Simulation summary

* ZnS (P3m1, trigonal), W substitutional on Zn (W_Zn) (site 3 of 8), 1 in 24: PBE0 theoretical largest energy gap near the Fermi level 1.972 eV, theoretical highest occupied to lowest unoccupied eigenvalue gap 1.515 eV; vs experiment: undoped ZnS (sphalerite, F-43m): band gap = 3.67 eV
* Ta7Mo (P-1), neutral Mo-on-Ta antisite (next to 8 Ta), 32-atom cell, Ta-rich: PET-MAD-S 1.6 (machine-learned potential) E_f -0.06 eV
* Al6Cu3Ni2Pt (Fmm2, orthorhombic), Fe substitutional on Al (Fe_Al) (next to 6 Al, 2 Cu, 4 Ni and 2 Pt), 1 in 12: PBEsol D(E) averaged from about 0.4 eV below to about 0.4 eV above E_F 0.373 states/eV per atom, spin polarization P close to the Fermi level -23.14 %, net magnetic moment of the simulation cell (spin only) 3.124 μ_B, largest atomic spin magnetic moment 2.738 μ_B
* SrNiF6 (R-3m), (11-20) surface, 3.6 Å film: HSE06 valence band maximum below the vacuum level 10.64 eV
* Ir3Sn4, (10-11) film, about 7 Å thick, with Pb for the outermost Sn: HSE06 (remark: doubtful) D(E) averaged from about 0.2 eV below to about 0.2 eV above E_F 0.396 states/eV per atom
* Sn3Pt2 (P6_3/mmc, hexagonal): optB86b-vdW D(E) averaged from about 0.4 eV below to about 0.4 eV above E_F 0.336 states/eV per atom
* AlKS2 (C2/c, monoclinic), neutral S vacancy (V_S), 32-atom cell, from the pure elements: PBEsol E_f 3.41 eV
* Co3Fe3Ni (Fmm2, orthorhombic): PBEsol net magnetization 1.93 μB per atom